Calculated properties

[r²SCAN with HSE06 band edges + a polaron self-interaction correction] hafnium zirconate (HfZrO₄) (Cmmm, no. 65), Gd at the Hf position (Gd_Hf), under the most favourable growth conditions for the dopant, Δμ_Gd = -7.92 eV and Δμ_Hf = -9.21 eV relative to the elemental phases (remark: the host itself is unstable; the chemical potentials are unsure; the guest's 4f shell is frozen; not checked against measurements): formation energy with Fermi level at valence band top (charge 0) = 2.13 eV
[r²SCAN with semicore states] InGaZnO₄ (amorphous), O atom (bonded to 3 Ga at 1.85 to 1.99 Å), pristine structure from quench run 2 (remark: such values missed their lab check; a learned potential made the glass): quadrupole coupling C_Q of ¹⁷O = -2.89 MHz
[r²SCAN+rVV10 on rescaled rev-vdW-DF2 geometries] one Mo atom filling a single Ru vacancy 1.3 Å beneath the Al-terminated (100) facet of RuAl (remark: the same calculation in rev-vdW-DF2 missed its lab check on pure metals): substitution energy (Mo taken from solid Mo, Ru returned to solid Ru) = 1.93 eV, segregation energy (from the like site 4.3 Å deep, negative if this site is favored) = 0.81 eV
[r²SCAN] beta-trisilicon tetranitride (P6₃/m, no. 176), Y at the Si position (Y_Si), total magnetic moment 2 μB for q = +1 and 1 μB for q = 0 (remark: it has rearranged away from the named sites; one charge would lose its carrier to a band; such energies were too low in their lab check): vertical emission energy if radiative (electron capture at charge +1) = 4.42 eV, vertical photoionization energy (hole release from charge +1) = 0.57 eV
[PBE0-D3(BJ)//ωB97X-D3(BJ)] gas-phase dissociative electron attachment e⁻ + AsMe2(NCO) → AsMe2 + NCO⁻ (remark: not checked against measurements): thermochemical threshold energy at 0 K = 0.07 eV
[r²SCAN] •Si≡C3 center with F added close to the interface of Al₂O₃ with (0001)-oriented 4H-SiC, 0.9 Å from the Al₂O₃/4H-SiC(0001) Si-face interface (interface 1), on the 4H-SiC side (remark: one site in one model; the site was built around H, so may be tight; a lower structure may be missing; not checked against measurements): passivation reaction energy (negative if exothermic) exchanging atoms with F2 molecules (Fermi level at mid-gap of 4H-SiC) = -5.88 eV, passivation reaction energy (negative if exothermic) from HF, releasing 1/2 H2 (Fermi level at mid-gap of 4H-SiC) = -3.07 eV
[ωB97M-V//r²SCAN+rVV10] amorphous SiO2 with 4.1 OH per nm², reaction O-H* + Si(nPr)Cl3 → O-SiCl3* + C3H8 (first ligand exchange), 1.45 nm² cell (remark: not checked against measurements; one patch of a glass that a learned potential made): adsorption energy before reaction (negative if bound) = -0.87 eV, reaction energy (from the separated reactants to the separated products) = -1.43 eV, reaction energy (from the separated reactants to the adsorbed products, before desorption) = -1.76 eV, desorption energy of the gaseous product = 0.33 eV
[PBE0-D3(BJ)//ωB97X-D3(BJ)] the gas-phase protolysis Cu(hfac)(vtms) + HCl → Cu(vtms)Cl + Hhfac, Hhfac: hexafluoroacetylacetone (enol), hfac: hexafluoroacetylacetonate, vtms: vinyltrimethylsilane, SiC5H12 (remark: the same calculation in ωB97M-V missed its lab check on activation energies; the saddle lies below the separated products): activation enthalpy at 298 K (from separated reactants, singlet path) = -5.9 kJ/mol
[optB88-vdW//rev-vdW-DF2] reaction Ti(CH3)(Cp)* → Ti(Cp)* + CH3* on Si-terminated C54-TiSi2(111) (remark: the same calculation in rev-vdW-DF2 missed its lab check): activation barrier from the adsorbed reactant = 0.13 eV
[r²SCAN] interstitial hydrogen near the interface between Si₄O₅N₂ and Si(001), Δz = 1.3 Å into Si from interface 1, 1 Si bonded in the +1 state, 1 Si in the -1 state (remark: one site in one model; one charge is only metastable; includes a wider rearrangement of the stack; a lower state of another sort isn't counted; its depth differs with its charge; the same calculation in HSE06 missed its lab check): transition level above valence band of Si (+1/0) = 0.93 eV
[LC-ωPBE-D3(BJ)/SMD//B3LYP-D4] the aqueous cleavage of the In-P bond of In(OH)2(H2O)-PH2 (a cluster model of InP) by H2SO4, 3 further explicit waters, etchant at 1 mol/L, its parts already together, a path on which the metal first binds the new group (remark: this method missed its lab check; includes the metal's uptake of water; the metal may hold too few waters): Gibbs energy of the product complex relative to the separated reactants (25 °C) = -74.7 kJ/mol
[rev-vdW-DF2] S-for-Se substitution in a suspended 2H Janus WSSe monolayer: most stable charge with Fermi level in mid gap = 0.00 e
[rev-vdW-DF2] reaction Ti(N(CH3)2)2Cl* + Al(CH3)3Cl* → Ti(N(CH3)2)2(CH3)Cl* + Al(CH3)2Cl* on Al-terminated Al3Ti(110): Al-C distance in the transition state (breaking bond) = 2.08 Å, Ti-C distance in the transition state (forming bond) = 3.65 Å, magnitude of the transition state's imaginary frequency (rigid slab) = 80 cm-1, net Bader charge on the adsorbate in the transition state = -1.80 e, zero-point correction to the forward barrier = -0.01 eV
[DFT-LDA] NbOI₂-type phase of monolayer NbOI₂, biaxial strain ε = -4%, relaxation started from a polar configuration (remark: not checked against measurements; it has no polar well): lattice constant along the metal-oxygen chain axis = 3.680 Å, lattice constant along the halogen-bridged axis = 7.106 Å, thickness between its outer atomic planes = 4.59 Å, metal dimerization (long minus short metal-metal distance across the halogen bridges) = 1.129 Å, 2D stress along the metal-oxygen chain axis (positive if tensile) = -9.80 N/m, 2D stress along the halogen-bridged axis (positive if tensile) = -3.22 N/m
[ωB97X-D3(BJ)] gaseous SbHF, name: fluorohydridoantimony: harmonic wavenumber (mode 1 of 3 in ascending order) = 617 cm-1, harmonic wavenumber (mode 2 of 3 in ascending order) = 680 cm-1, harmonic wavenumber (mode 3 of 3 in ascending order) = 1983 cm-1
[r²SCAN] Cl on O's site in amorphous In-Ga oxide (In:Ga = 2:1), at an O site originally bonded to Ga at 1.87 Å, Ga at 1.89 Å, In at 2.41 Å, In at 2.47 Å (remark: a learned potential made the glass; not checked against measurements; one site in one model; in a larger cell the conduction band may take its electrons): transition level below conduction band (+1/-1) = -0.84 eV
[ωB97M-V//ωB97X-D3(BJ)] gaseous GeOCl, name: chlorooxogermanium: O 2p share of the extra electron's orbital in the relaxed anion = 52 %, Cl 3p share of the extra electron's orbital in the relaxed anion = 20 %, Ge 4s share of the extra electron's orbital in the relaxed anion = 16 %, Ge 4p share of the extra electron's orbital in the relaxed anion = 9 %, root-mean-square radius of the extra electron's orbital in the relaxed anion = 1.9 Å
[r²SCAN+rVV10] single Zr atom on freestanding 1T-PtSe₂ monolayer with one Se vacancy in the top Se layer (remark: not checked against measurements; may not be converged; assumes that the spin changes freely; leaving the opening costs more): barrier to pass through the sheet from where it lands (from above) = 3.64 eV, barrier to pass through the sheet from where it lands (from below) = 0.18 eV
[PBE0-D3(BJ)//ωB97X-D3(BJ)] gas-phase dissociative electron attachment e⁻ + InMe2(StBu) → InMe2⁻ + StBu (remark: not checked against measurements): thermochemical threshold energy at 0 K = 1.98 eV
[HSE06 on r²SCAN+rVV10 geometries] monoclinic (P21/c) Hf0.5Zr0.5O2 with Gd on 12.5% of the cation sites and compensating vacancies on 3.12% of the O sites, clamped to the polar phase's (001) plane at +2% biaxial strain, in its own lowest orientation, one quasi-random Hf14Zr14Gd4O62 cell (remark: not checked against measurements; 4f levels left out): theoretical band gap (counting any defect levels) = 5.19 eV
[HISS] O_i near the a-HfO₂/a-In₃GaZn₂O₈ interface, 1.0 Å into the amorphous HfO2 from interface 1, bonded to 1 In + 2 O at charge +2, bonded to 1 Hf + 1 In + 1 Zn at charge -2 (remark: one site in one model; the same calculation in HSE06 missed its lab check): transition level above valence band of amorphous In3GaZn2O8 (+1/0) = 1.57 eV, transition level above valence band of amorphous In3GaZn2O8 (0/-2) = 2.11 eV
[ωB97M-V//ωB97X-D3(BJ)] the gas-phase dissociation SiF2(OEt) → SiF(OEt) + F (remark: not checked against measurements): bond dissociation energy at 0 K = 4.29 eV
[r²SCAN+rVV10] unsupported 6-cation-layer slab model of the brookite TiO₂ (100) surface, indexed with a = 9.2 Å, b = 5.4 Å, c = 5.1 Å, no adsorbates (remark: not checked against measurements; these methods wrongly put other TiO2 phases below rutile): energy relative to the bulk rutile (P42/mnm) phase = 382.3 meV per cation, energy of the crystal that it was cut from relative to the bulk rutile (P42/mnm) phase = -15.8 meV per cation
[RPBE on rescaled r²SCAN geometries] aluminium (Al) (Fm3̄m, no. 225), substrate-free layer, 1.15 nm thick, parallel to the (111) plane, 5-atomic-layer-thick film (remark: not checked against measurements): excess energy over the bulk crystal (0 K) = 0.136 eV/atom, excess energy per nominal surface area (0 K) = 0.76 J/m²